Calculated properties

Task: estimate the r²SCAN result for an O atom (bonded to 1 In, 1 Ga and 2 Zn; 3.69 Å from the defect) at an O vacancy holding two H (charge +2; as one H on metal and a hydroxyl; the missing O was bonded to 2 In and 1 Ga; nearest metals Ga at 1.8 Å, In at 2.1 Å, In at 3.0 Å, Ga at 3.7 Å and Ga at 3.7 Å) in InGaZnO4 (amorphous) (remark: such values missed their lab check; a learned potential made the glass).
Answer: quadrupole coupling C_Q of ¹⁷O -1.70 MHz and field-gradient asymmetry η 0.51